Relaxed structures from a DFT study of the gas-phase ligand exchange RhF6 + TiCl4 → RhClF5 + TiCl3F

They can include metastable forms and fragments. Learned potentials proposed many of the starting structures.

The products' complex (4 Cl, 6 F, 1 Rh and 1 Ti atoms, quartet), relaxed in ωB97X-D3(BJ):
12
pbc="F F F"
Rh -0.999 1.174 0.132
F -2.487 0.095 0.01
F -1.631 2.273 -1.141
F -0.09 0.076 -1.199
F -0.164 -0.178 1.225
F -1.759 1.992 1.556
F 1.688 -2.123 1.207
Ti 0.845 -1.45 -0.144
Cl 2.558 0.543 0.081
Cl 0.841 2.436 0.414
Cl -0.856 -2.769 -0.308
Cl 2.055 -2.07 -1.832

The reactants' complex (4 Cl, 6 F, 1 Rh and 1 Ti atoms, quartet), relaxed in ωB97X-D3(BJ):
12
pbc="F F F"
Rh 0.427 0.796 1.35
F -0.036 1.131 -0.577
F 0.824 0.29 3.043
F 0.65 2.532 1.856
F -1.343 0.866 1.682
F 0.153 -1.004 0.631
F 2.139 0.67 0.805
Ti -0.218 -0.64 -1.415
Cl -0.755 0.215 -3.315
Cl -1.126 -2.757 -1.573
Cl -2.524 -0.848 -0.664
Cl 1.81 -1.251 -1.824
